Calculations on In2Ga3PSb4 (space group R3m) with DFT-PBEsol yield an elastic constant C44 of 22.88 GPa, a Voigt-Reuss-Hill Poisson ratio ν_VRH of 0.284, an empirically predicted hardness HV of 3.771 GPa, an isotropic aggregate VP of 3.902 km s⁻¹, a transverse acoustic velocity vT in polycrystalline form of 2.141 km s⁻¹ and a Debye temperature from elastic constants of 230.9 K.

Calculations on tetragonal ScPd2Ni (space group P4/mmm) with MACE-MPA-0 (machine-learned potential) yield an elastic constant C44 of 79.11 GPa and a Voigt-Reuss-Hill Poisson ratio ν_VRH of 0.302.

Calculations on tetragonal Ba2Y2Ge2O (space group I4/mmm) with SevenNet-0 (machine-learned potential) yield an elastic constant C44 of 12.84 GPa, a Voigt-Reuss-Hill Poisson ratio ν_VRH of 0.320, an isotropic aggregate VP of 3.681 km s⁻¹, a transverse acoustic velocity vT in polycrystalline form of 1.892 km s⁻¹ and a Debye temperature from elastic constants of 207.9 K.

With PET-OMat-S (machine-learned potential), we obtain for tetragonal NbNiAl2 (space group I-4m2) an elastic constant C44 of 37.10 GPa and a Voigt-Reuss-Hill Poisson ratio ν_VRH of 0.346.

With PET-OMat-S (machine-learned potential), we obtain for tetragonal LaCoBC (space group P4/nmm) an elastic constant C44 of 36.83 GPa, a Voigt-Reuss-Hill Poisson ratio ν_VRH of 0.319, an isotropic aggregate VP of 5.365 km s⁻¹, a transverse acoustic velocity vT in polycrystalline form of 2.766 km s⁻¹ and a Debye temperature from elastic constants of 385.5 K.

With PET-MAD-S 1.6 (machine-learned potential), we obtain for tetragonal CsMgBi (space group P4/nmm) an elastic constant C44 of 8.51 GPa, a Voigt-Reuss-Hill Poisson ratio ν_VRH of 0.228, an isotropic aggregate VP of 2.531 km s⁻¹, a transverse acoustic velocity vT in polycrystalline form of 1.503 km s⁻¹ and a Debye temperature from elastic constants of 146.9 K.

With MACE-MPA-0 (machine-learned potential), we obtain for tetragonal CoNi2Zn (space group I4/mmm) an elastic constant C44 of 104.8 GPa, a Voigt-Reuss-Hill Poisson ratio ν_VRH of 0.318, an isotropic aggregate VP of 5.566 km s⁻¹, a transverse acoustic velocity vT in polycrystalline form of 2.876 km s⁻¹ and a Debye temperature from elastic constants of 423.5 K.

Calculations on MnGaGe (space group I4/mmm) with MACE-MPA-0 (machine-learned potential) yield an elastic constant C44 of 53.25 GPa, a Voigt-Reuss-Hill Poisson ratio ν_VRH of 0.257, an isotropic aggregate VP of 4.799 km s⁻¹, a transverse acoustic velocity vT in polycrystalline form of 2.746 km s⁻¹ and a Debye temperature from elastic constants of 368.5 K.

Calculations on cubic RuCoGaGe (space group F-43m) with DFT-PBEsol yield an elastic constant C44 of 44.75 GPa, a Voigt-Reuss-Hill Poisson ratio ν_VRH of 0.383, an isotropic aggregate VP of 5.337 km s⁻¹, a transverse acoustic velocity vT in polycrystalline form of 2.327 km s⁻¹ and a Debye temperature from elastic constants of 336.1 K.

With PET-MAD-S 1.6+D3(BJ) (machine-learned potential), we obtain for SrBiSe2F (space group P4/nmm) (remark: doubtful: the cell is unstable against strain in DFT) an elastic constant C44 of 9.34 GPa and a Voigt-Reuss-Hill Poisson ratio ν_VRH of 0.336.

Calculations on rhombohedral GaScO3 (space group R3c) with DFT-PBEsol yield an elastic constant C44 of 74.60 GPa, a Voigt-Reuss-Hill Poisson ratio ν_VRH of 0.318, an isotropic aggregate VP of 7.552 km s⁻¹, a transverse acoustic velocity vT in polycrystalline form of 3.901 km s⁻¹ and a Debye temperature from elastic constants of 591.5 K.

With PET-OMat-S (machine-learned potential), we obtain for tetragonal CaAl2Te4 (space group P4/nbm) an elastic constant C44 of 15.91 GPa, a Voigt-Reuss-Hill Poisson ratio ν_VRH of 0.294, an isotropic aggregate VP of 3.035 km s⁻¹, a transverse acoustic velocity vT in polycrystalline form of 1.640 km s⁻¹ and a Debye temperature from elastic constants of 171.1 K.

With MACE-MPA-0 (machine-learned potential), we obtain for hexagonal Ni2Sn (space group P63/mmc) an elastic constant C44 of 22.83 GPa, a Voigt-Reuss-Hill Poisson ratio ν_VRH of 0.396, an isotropic aggregate VP of 4.571 km s⁻¹, a transverse acoustic velocity vT in polycrystalline form of 1.896 km s⁻¹ and a Debye temperature from elastic constants of 265.1 K.

Calculations on tetragonal Sr2La4Sn3O2 (space group I4/mmm) with DFT-PBEsol yield an elastic constant C44 of 20.91 GPa, a Voigt-Reuss-Hill Poisson ratio ν_VRH of 0.282, an isotropic aggregate VP of 3.942 km s⁻¹, a transverse acoustic velocity vT in polycrystalline form of 2.172 km s⁻¹ and a Debye temperature from elastic constants of 235.0 K.

With PET-OMAD-S (machine-learned potential), we obtain for rhombohedral VHf2TaC4 (space group R-3m) an elastic constant C44 of 209.9 GPa, a Voigt-Reuss-Hill Poisson ratio ν_VRH of 0.223, an isotropic aggregate VP of 6.494 km s⁻¹, a transverse acoustic velocity vT in polycrystalline form of 3.877 km s⁻¹ and a Debye temperature from elastic constants of 575.1 K.

Calculations on Ag2InBSe4 (space group I-4) with PET-OMat-S (machine-learned potential) yield an elastic constant C44 of 21.13 GPa, a Voigt-Reuss-Hill Poisson ratio ν_VRH of 0.354, an isotropic aggregate VP of 3.690 km s⁻¹, a transverse acoustic velocity vT in polycrystalline form of 1.756 km s⁻¹ and a Debye temperature from elastic constants of 203.4 K.

Calculations on In2PSb (space group I-42d) with GAM yield an elastic constant C44 of 33.30 GPa, a Voigt-Reuss-Hill Poisson ratio ν_VRH of 0.239, an empirically predicted hardness HV of 3.889 GPa, an isotropic aggregate VP of 3.882 km s⁻¹, a transverse acoustic velocity vT in polycrystalline form of 2.272 km s⁻¹ and a Debye temperature from elastic constants of 236.7 K.

Calculations on monoclinic AlPtPd2 (space group C2/m) with PET-OMAD-S (machine-learned potential) yield an elastic constant C44 of 92.13 GPa, a Voigt-Reuss-Hill Poisson ratio ν_VRH of 0.348, an isotropic aggregate VP of 4.680 km s⁻¹, a transverse acoustic velocity vT in polycrystalline form of 2.260 km s⁻¹ and a Debye temperature from elastic constants of 311.7 K.

Calculations on tetragonal La4YSe5 (space group I4/m) with SevenNet-l3i5 (machine-learned potential) yield an elastic constant C44 of 11.23 GPa, a Voigt-Reuss-Hill Poisson ratio ν_VRH of 0.331, an isotropic aggregate VP of 4.222 km s⁻¹, a transverse acoustic velocity vT in polycrystalline form of 2.123 km s⁻¹ and a Debye temperature from elastic constants of 234.5 K.

Calculations on tetragonal Ti2MoCu (space group P4/mmm) with EAM (force field) (remark: doubtful: it relaxed to a cell whose proportions differ from the given one's by over 8%) yield an elastic constant C44 of 83.64 GPa, a Voigt-Reuss-Hill Poisson ratio ν_VRH of 0.308, an isotropic aggregate VP of 5.633 km s⁻¹, a transverse acoustic velocity vT in polycrystalline form of 2.968 km s⁻¹ and a Debye temperature from elastic constants of 394.0 K.

With vdW-DF2, we obtain for Ca2ZrPbO6 (space group R3) an elastic constant C44 of 52.55 GPa, a Voigt-Reuss-Hill Poisson ratio ν_VRH of 0.291, an isotropic aggregate VP of 5.835 km s⁻¹, a transverse acoustic velocity vT in polycrystalline form of 3.168 km s⁻¹ and a Debye temperature from elastic constants of 428.6 K.

With PET-OMat-S (machine-learned potential), we obtain for tetragonal VMoNi12Ga2 (space group I4/mmm) an elastic constant C44 of 119.4 GPa, a highest phonon frequency at q = 0 for the cell used in the calculation of 281.1 cm⁻¹, a Voigt-Reuss-Hill Poisson ratio ν_VRH of 0.295, an isotropic aggregate VP of 5.935 km s⁻¹, a transverse acoustic velocity vT in polycrystalline form of 3.199 km s⁻¹ and a Debye temperature from elastic constants of 471.8 K.

With DFT-r2SCAN, we obtain for tetragonal YVSe4 (space group I41/a) (remark: doubtful: the cell is unstable against strain in DFT) an elastic constant C44 of 15.29 GPa, a Voigt-Reuss-Hill Poisson ratio ν_VRH of 0.393, an isotropic aggregate VP of 4.023 km s⁻¹, a transverse acoustic velocity vT in polycrystalline form of 1.690 km s⁻¹ and a Debye temperature from elastic constants of 194.1 K.

Calculations on cubic La3CrO (space group Pm-3m) with DFT-PBEsol yield an elastic constant C44 of 20.35 GPa, a largest local spin magnetic moment μ_spin of 3.609 μB, a Voigt-Reuss-Hill Poisson ratio ν_VRH of 0.331, an isotropic aggregate VP of 3.876 km s⁻¹, a transverse acoustic velocity vT in polycrystalline form of 1.948 km s⁻¹ and a Debye temperature from elastic constants of 224.0 K.

With PET-OMat-S (machine-learned potential), we obtain for tetragonal NbRuNiAl (space group I-4m2) an elastic constant C44 of 83.42 GPa, a Voigt-Reuss-Hill Poisson ratio ν_VRH of 0.363, an isotropic aggregate VP of 5.810 km s⁻¹, a transverse acoustic velocity vT in polycrystalline form of 2.692 km s⁻¹ and a Debye temperature from elastic constants of 372.0 K.

With MACE-MPA-0 (machine-learned potential), we obtain for rhombohedral Sr2La3ScSn2O12 (space group R3) an elastic constant C44 of 52.80 GPa, a highest phonon frequency at q = 0 for the cell used in the calculation of 639.3 cm⁻¹, a formation energy referenced to the R3 phases of SrLa2SnO6 and SrSc2SnO6 of -14.55 meV per atom, a Voigt-Reuss-Hill Poisson ratio ν_VRH of 0.297, an isotropic aggregate VP of 5.576 km s⁻¹ and a transverse acoustic velocity vT in polycrystalline form of 2.996 km s⁻¹.

With EAM (force field), we obtain for tetragonal TiAu2Cu (space group P4/mmm) (remark: doubtful: it relaxed to a cell whose proportions differ from the given one's by over 8%) an elastic constant C44 of 59.69 GPa and a Voigt-Reuss-Hill Poisson ratio ν_VRH of 0.414.

Calculations on Ta2NbSiC4 (space group P3m1) with PET-MAD-S 1.6 (machine-learned potential) yield an elastic constant C44 of 79.37 GPa, a Voigt-Reuss-Hill Poisson ratio ν_VRH of 0.305, an isotropic aggregate VP of 6.345 km s⁻¹, a transverse acoustic velocity vT in polycrystalline form of 3.361 km s⁻¹ and a Debye temperature from elastic constants of 473.4 K.

With PET-MAD-S 1.6 (machine-learned potential), we obtain for tetragonal TiTaWRu (space group P4mm) an elastic constant C44 of 78.90 GPa, a Voigt-Reuss-Hill Poisson ratio ν_VRH of 0.295, an isotropic aggregate VP of 4.808 km s⁻¹, a transverse acoustic velocity vT in polycrystalline form of 2.593 km s⁻¹ and a Debye temperature from elastic constants of 342.9 K.

Calculations on tetragonal FeIr5In4 (space group P4/mmm) with MACE-MPA-0 (machine-learned potential) yield an elastic constant C44 of 77.15 GPa, a Voigt-Reuss-Hill Poisson ratio ν_VRH of 0.369, an isotropic aggregate VP of 4.111 km s⁻¹, a transverse acoustic velocity vT in polycrystalline form of 1.871 km s⁻¹ and a Debye temperature from elastic constants of 246.9 K.

Calculations on rhombohedral NbMo6 (space group R-3) with MACE-MPA-0 (machine-learned potential) yield an elastic constant C44 of 138.2 GPa, a Voigt-Reuss-Hill Poisson ratio ν_VRH of 0.345, an isotropic aggregate VP of 6.701 km s⁻¹, a transverse acoustic velocity vT in polycrystalline form of 3.263 km s⁻¹ and a Debye temperature from elastic constants of 433.0 K.

With PET-OMat-S (machine-learned potential), we obtain for trigonal InGa3P3Sb (space group P3m1) an elastic constant C44 of 22.57 GPa, a Voigt-Reuss-Hill Poisson ratio ν_VRH of 0.277, an empirically predicted hardness HV of 4.614 GPa, an isotropic aggregate VP of 4.655 km s⁻¹, a transverse acoustic velocity vT in polycrystalline form of 2.584 km s⁻¹ and a Debye temperature from elastic constants of 295.3 K.